Calculated properties

[r2SCAN+rVV10] Br-covered Nb(110) at a coverage of 13.0 Br atoms/nm², starting from the clean surface, 0.92 nm² surface cell (remark: a rebuilt layer, which a real surface needn't reach; from a provisional projection): mean Br-Nb ICOHP for added Br bonded to 3 Nb = -2.18 eV, mean Br-Nb bond order (ICOBI) for added Br bonded to 3 Nb = 0.35
[harmonic transition-state theory on RPBE//rev-vdW-DF2] reaction AlCpI* → Al(Cp)* + I* on Al/Rh-terminated RhAl(110) (remark: an adsorbate's ring lies on the surface, and has nearly left its metal; the barrier may be far too high, as the path may not begin at the reactant's lowest pose): decadic logarithm of the forward rate coefficient in s⁻¹ at 200 °C = 11.7, decadic logarithm of the forward rate coefficient in s⁻¹ at 300 °C = 12.1, decadic logarithm of the forward rate coefficient in s⁻¹ at 400 °C = 12.4
[PW6B95-D3(BJ)//ωB97X-D3(BJ)] reactant-side complex (gas-phase ligand exchange, Pt(CH2CHCH2)2 + AlH3 → PtH(CH2CHCH2) + AlH2(CH2CHCH2)), total electron spin 0 (remark: not checked against measurements): enthalpy change from the free reactants at 298 K = -76.0 kJ/mol
[G0W0@ωB97X-D3(BJ)//ωB97X-D3(BJ)] gaseous AsH2(SH), name: (sulfanyl)arsine: EB of occupied level 1 (numbered from the HOMO, degenerate levels grouped) = 9.8 eV, EB of occupied level 2 (numbered from the HOMO, degenerate levels grouped) = 10.1 eV, EB of occupied level 3 (numbered from the HOMO, degenerate levels grouped) = 12.5 eV, EB of occupied level 4 (numbered from the HOMO, degenerate levels grouped) = 13.5 eV, EB of occupied level 5 (numbered from the HOMO, degenerate levels grouped) = 14.1 eV, EB of occupied level 6 (numbered from the HOMO, degenerate levels grouped) = 19.9 eV
[HSE06 + one-dimensional multiphonon theory] diamond cubic Si in Fd-3m, no. 227, Ga–Ga defect pair (Ga_Si–Ga_Si), M_tot = 0 μ_B at q = 0, M_tot = 1 μ_B at q = -1 (remark: from an extrapolated curve; other routes probably dominate; such values missed their lab check badly, and real capture can be far faster): direct MPE hole capture cross section at 300 K (initial charge -1) = 1.9e-15 cm², direct MPE hole capture cross section at 150 K (initial charge -1) = 5e-16 cm², direct MPE hole capture cross section at 450 K (initial charge -1) = 4.6e-15 cm², hole trapping coefficient at 300 K via direct multiphonon emission, trap charge state -1 prior to capture = 2.9e-08 cm³/s, apparent activation energy Eσ for hole capture at charge -1, from the cross-section near 300 K = 0.06 eV
[HSE06 (partly with r2SCAN force constants) + T-matrix and Boltzmann transport] periclase (MgO), Cu dopant on a Mg site, charge-neutral paramagnetic centers with 1 unpaired electron, N_def = 1×10^20 cm^-3 (remark: the same calculation in r2SCAN missed its lab check; leaves out scattering by the defect's spin or reorientation; from a small supercell, whose images affect the defect strongly): κ_lat(200 K) = 58.7 W/m·K, κ_lat(400 K) = 32.2 W/m·K, κ_lat(600 K) = 21.2 W/m·K
[a collision-limit estimate on r2SCAN-D4//PBE0-D3(BJ)] gas-phase reaction AlMe2(tBu) → AlMe2 + tBu (remark: not checked against measurements): log10(k∞,max/s⁻¹) at 400 °C = -0.4
[r²SCAN] SiC in P63mc, no. 186, O_i at the 90° C-core Shockley partial in the basal plane, 4H polytype, Burgers vector 1/3⟨1-100⟩, line along ⟨11-20⟩, glide plane (0001), core structure: glide set, with the single-period reconstruction, one defect per 12.3 Å of line (remark: this method missed its lab check in Si; the core shifts or is rebuilt, so it depends on the defects' spacing): dislocation binding energy with the Fermi level at the middle of the band gap, positive if attractive, defect charge 0 in the bulk and +1 at the dislocation core = 4.94 eV, dislocation binding energy of the defect with charge 0, positive if attractive = 4.52 eV
[r2SCAN on HSE06 geometries] hexagonal La2O3, Ge dopant on a La site, charge 0, spin 1/2, about C3v symmetry, nucleus: O with 1 Ge at 1.93 Å and 3 La at 2.51 to 2.56 Å, 1.93 Å from the atom with the most spin, mean of 3 alike (remark: this charge is never the stable one; in a test radical the isotropic part was over 25% off the all-electron value): isotropic ¹⁷O hyperfine constant A_iso = -103 MHz, electron–nuclear dipolar coupling constant T for ¹⁷O (A∥ = A_iso + 2T) = -20.0 MHz
[HSE06 (relaxed in HSE06) + transition-state theory with r2SCAN prefactors] an O vacancy holding one H in amorphous SnO2, mean over sites (remark: a learned potential made the glass; not checked against measurements; in r2SCAN it would probably ionise first at some sites; leaves out hops that are too fast for the theory, which lowers the mean): log10(k/s⁻¹) for the lowest-barrier M–H → hydroxyl conversion at 100 °C, q = +1 = 1.8, log10(k/s⁻¹) for the lowest-barrier M–H → hydroxyl conversion at 250 °C, q = +1 = 5.1, log10(k/s⁻¹) for the lowest-barrier M–H → hydroxyl conversion at 400 °C, q = +1 = 7.0
[r²SCAN] titanium segregated at the W(001)∥TiN(001) coincidence interface, one impurity atom per 0.80 nm², near-coincidence match of 8:9 surface cells, in-plane rotation 45°, misfit accommodated by straining TiN -0.2% and -0.2% (remark: this method missed its lab check; an idealized interface, with no sites tried inside the TiN): Rice-Wang strengthening energy per solute atom (positive = strengthening, negative = embrittling), solute remaining on the W surface = -0.64 eV, solute-induced change in work of separation, with the solute on the W side after fracture = -0.13 J m-2
[rev-vdW-DF2//r2SCAN+rVV10] F-covered monoclinic HfO2(-111), 18.3 F atoms/nm², reaction Hf* + 4 F* + 4 CH3SH(g) → Hf vacancy + Hf(SCH3)4(g) + 4 HF(g) at a top Hf atom (originally bonded to 6 F; already out on the surface, 6.3 Å from its lattice site), reconstructed surface, 1.31 nm² cell (remark: r2SCAN+rVV10 missed its lab check on which materials etch; the surface has many rebuilt forms, and lower ones may exist; the surface is metastable, as it has a lower form): energy change of the overall reaction per etched atom = 5.60 eV
[HSE06 on r2SCAN geometries] amorphous In-Ga-Zn-O (In:Ga:Zn = 4:1:1), O atom (bonded to 4 In; 3.70 Å from the defect) at an O vacancy (charge +2; the missing O was bonded to 3 In; nearest metals In at 2.3 Å, In at 2.5 Å, In at 2.8 Å, In at 3.0 Å and In at 3.1 Å) (remark: such values missed their lab check; a learned potential made the glass): NQCC C_Q for ¹⁷O = -2.59 MHz
[r2SCAN+rVV10] otherwise adsorbate-free Ge(001)-(2×1), reaction CH3* + H* → CH4(g) (recombinative desorption) at facing atoms of two dimer rows (Ge-CH3 and Ge-H), 2.56 nm² surface cell (remark: not checked against measurements): energy of reaction to the separated products = 0.52 eV, ΔE(ads. products), pre-desorption reaction energy = 0.36 eV, desorption energy of the gaseous product = 0.17 eV
[r²SCAN] amorphous In-Ga oxide (In:Ga = 2:1), In atom (bonded to 6 O; 3.84 Å from the defect) at an O vacancy holding one H (charge -1; as H on metal; the missing O was bonded to 3 In and 1 Ga; nearest metals In at 1.9 Å, Ga at 2.1 Å, In at 2.1 Å, In at 2.6 Å and In at 3.3 Å) (remark: not checked against measurements; a learned potential made the glass; the structure isn't a minimum in HSE06; it may ionize in a larger cell; metals trap two of the electrons, and in HSE06 such forms are almost never as stable as charge +1; without the cell's charged background, about 0.2 eV higher per unit of positive charge; with the core hole its sign may differ): ΔEB(In 1s, initial state) with respect to the pristine-film In average = 0.02 eV, In 1s binding energy shift in the initial-state approximation, relative to the same atom without the defect = -0.14 eV
[transition-state theory with Eckart tunneling on ωB97M-V//ωB97X-D3(BJ)] gas-phase proton-transfer reaction Ta(CH3O)2(NH2)3 + NH3 → Ta(CH3O)(NH2)4 + CH3OH (remark: this method missed its lab check on rates): log10 of the reaction efficiency k/k_coll at 100 °C in the high-pressure limit = -12.3, log10 of the reaction efficiency k/k_coll at 200 °C in the high-pressure limit = -10.8, log10 of the reaction efficiency k/k_coll at 300 °C in the high-pressure limit = -9.8, log10 of the reaction efficiency k/k_coll at 400 °C in the high-pressure limit = -9.0
[detailed balance with unit sticking on RPBE//rev-vdW-DF2] CH2CCHCCH adsorbed on Sc/Si-terminated ScSi(010) (axes c < a < b) (remark: the same calculation in rev-vdW-DF2 missed its lab check on binding energies): log10(kd/s⁻¹) for desorption at 200 °C = -4.8, log10(kd/s⁻¹) for desorption at 300 °C = -0.6, log10(kd/s⁻¹) for desorption at 400 °C = 2.4
[r²SCAN] O interstitial in 5:1:6 (In:Ga:Zn) amorphous In-Ga-Zn oxide, at a site where it rests at charge 0 as a peroxide ion, with O bonded to Ga at 1.88 Å, In at 2.37 Å, and O bonded to Zn at 2.01 Å, Zn at 2.12 Å, In at 2.36 Å (remark: a learned potential made the glass; not checked against measurements, and a related check on crystals missed; a single hole may be bound too weakly; one site in one model; includes a lasting rearrangement of the glass): E_CBM - E(-/2-) = 0.59 eV, E(0/-) - E_VBM = 0.05 eV, E(-/2-) - E_VBM = 0.52 eV
[LAK on r2SCAN geometries] amorphous InGaZnO4 (a-InGaZnO4), O atom (bonded to 2 In and 2 Zn; 3.85 Å from the defect) at an O vacancy holding one H (charge -1; as H on metal; the missing O was bonded to 1 In, 1 Ga and 1 Zn; nearest metals Zn at 1.7 Å, In at 1.9 Å, Ga at 2.3 Å, Ga at 2.6 Å and Ga at 3.1 Å) (remark: such values missed their lab check; a learned potential made the glass; it may ionize in a larger cell; metals trap two of the electrons, and in HSE06 such forms are almost never as stable as charge +1): NQCC C_Q for ¹⁷O = -1.75 MHz
[optB88-vdW//rev-vdW-DF2] dissociation step *SiF(CH3)3 → *SiF(CH3)2 + *CH3 on the (110) facet of W (remark: not checked against measurements): surface reaction energy ΔE, each adsorbate in its own cell = -0.82 eV
[TASK] Ge dangling bond (backed by two Ge and one Si) with added SH near the interface of SiO2 on relaxed Si0.25Ge0.75(001), located in Si0.25Ge0.75, interface 2 at a distance of 0.5 Å (remark: one site in one model; one charge is only metastable; a lower structure may be missing; the passivant also bonds to other atoms; its rebonding leaves an atom further out short of a bond; its depth differs with its charge; the same calculation in HSE06 missed its lab check): E(+2/+1) − EV, with EV of Si0.25Ge0.75 = -0.62 eV, E(+1/0) − EV, with EV of Si0.25Ge0.75 = -1.68 eV
[TASK on r2SCAN+rVV10 geometries] short-circuited Rh/o-Hf0.5Zr0.5O2/Rh heterostructure (polar Pca2_1 phase, all layers (111)-oriented), 6 cation planes thick, ordered alloy, fcc Rh strained to fit the film, abrupt single-domain model, polarization counted from cubic fluorite, with 1/2 O added for each outermost cation at its top interface, at the top electrode (remark: the same calculation in r2SCAN+rVV10 missed its lab check; includes any change in the interface's bonding): n-type SBH difference between polarization states (away from minus toward the electrode) = -0.20 eV
[DD-r2SCAN] rutile GeO2 in P42/mnm, no. 136, Ge monovacancy, M_tot = 1 μ_B at q = -3, M_tot = 0 μ_B at q = -4 (remark: the carrier changes its orbital on the way; from an extrapolated curve; such barriers missed their lab check, and real ones can be far lower): classical hole trapping barrier from configuration-coordinate potential energy curves, defect charge -4 before capture = 0.33 eV
[LAK on r2SCAN geometries] amorphous In-Ga-Zn-O (In:Ga:Zn = 1:4:1), O atom (of a hydroxyl; neighbours Ga at 1.98 Å (which has 5 O), In at 2.29 Å (6 O); H at 0.966 Å; 0.97 Å from the defect) at interstitial H (charge -1; as a hydroxyl; nearest metals Ga at 2.4 Å, Ga at 2.4 Å, Ga at 2.5 Å, In at 2.6 Å and Ga at 2.8 Å) (remark: such values missed their lab check; a learned potential made the glass; metals trap two of the electrons, and in HSE06 such forms are almost never as stable as charge +1; includes a lasting rearrangement of the glass): NQCC C_Q for ¹⁷O = -7.09 MHz, electric field gradient asymmetry parameter = 0.50
[DD-RSH-CAM] Zn4SeS3 in P-43m, no. 215, Sb dopant on a Zn site, ordered alloy: most positive stable charge = 3 e, lowest value of q among the stable charge states = -1 e
[LAK on r2SCAN geometries] amorphous In-Zn oxide (In:Zn = 1:3), O atom (bonded to 4 Zn; 3.40 Å from the defect) at an O vacancy (charge 0; the missing O was bonded to 2 In and 2 Zn; nearest metals Zn at 1.8 Å, In at 2.2 Å, In at 2.2 Å, Zn at 2.4 Å and Zn at 3.1 Å) (remark: such values missed their lab check; a learned potential made the glass; it may ionize in a larger cell): NQCC C_Q for ¹⁷O = -2.54 MHz
[r2SCAN+rVV10] TiO2/ZrO2 superlattice (anatase structure, (001) orientation), cation planes per layer: 2 and 1 alternating, stress: 0, space group: C2/c, axes: ideal anatase cell, a ≤ b (remark: this method missed its lab check): ω_soft (E ∥ a) = 225 cm^-1, frequency of the soft mode polarized along b = 225 cm^-1, c-axis soft-mode frequency = 162 cm^-1, relative weight of the soft mode in the phonon part of the permittivity (E ∥ a) = 0.17, soft-mode dielectric strength normalised to the sum over all polar phonons (E ∥ b) = 0.17, ratio of the soft-mode dielectric strength to the ionic permittivity along c = 0.10
[RPBE-D3(0) on r2SCAN+rVV10 geometries] one H2S molecule on suspended graphene with a pore of one removed hexagon (six atoms), dissociated, chemisorbed (remark: one such state, which may not be the lowest): largest antiparallel local magnetic moment (magnitude, within the PAW sphere) = 0.52 Bohr magnetons, largest local magnetic moment (magnitude, within the PAW sphere) = 0.52 Bohr magnetons
[DD-RSH-CAM] Zn2SnO4 in P4122, no. 91, Na dopant on a Sn site (remark: a charge may not be stable; the host's gap may be too wide): E(0/-) - E_VBM = 3.01 eV, E_CBM - E(0/-) = 1.77 eV, E(-/2-) - E_VBM = 3.10 eV, E_CBM - E(-/2-) = 1.68 eV
[transition-state theory on r2SCAN+rVV10] amorphous SiO2 with 4.1 OH per nm², reaction O-H* + O-BH2* → (O)2BH* + H2 (later ligand exchange; following O-H* + BH3 → O-BH2* + H2; the grafted B is bonded to one O and one OH of the surface), 1.45 nm² cell (remark: this method missed its lab check on barriers; one patch of a glass that a learned potential made): decadic logarithm of the unimolecular rate constant in s⁻¹ for barrier crossing at 100 °C = 0.6, decadic logarithm of the unimolecular rate constant in s⁻¹ for barrier crossing at 200 °C = 3.2, decadic logarithm of the unimolecular rate constant in s⁻¹ for barrier crossing at 300 °C = 4.9, decadic logarithm of the unimolecular rate constant in s⁻¹ for barrier crossing at 400 °C = 6.1
[LAK on r2SCAN geometries] gallium zinc oxide (amorphous, 2 Ga per 1 Zn), Zn atom (bonded to 4 O at 1.91 to 2.09 Å) (the higher in coupling of 2 such), sample 3, generated by quenching, no defect introduced (remark: such values missed their lab check; a learned potential made the glass): C_Q(⁶⁷Zn) = 25.3 MHz
[HSE06] H_i close to the Ge(111)–GeO2 boundary, 6.2 Å into Ge from interface 1, 2 Ge bonds at q = +1, 1 Ge bonds at q = -1 (remark: one site in one model; a metastable level; this method missed its lab check): Fermi energy relative to the Ge VBM at which charge states +1 and 0 are equally stable = 0.51 eV, trap depth below the Ge conduction band, +1/0 transition = 0.16 eV, (+1/0) charge transition level above the VBM of amorphous GeO2 = 3.76 eV, conduction band minimum of amorphous GeO2 minus the (+1/0) charge transition level = 1.43 eV, Fermi energy relative to the Ge VBM at which charge states 0 and -1 are equally stable = 0.13 eV, trap depth below the Ge conduction band, 0/-1 transition = 0.54 eV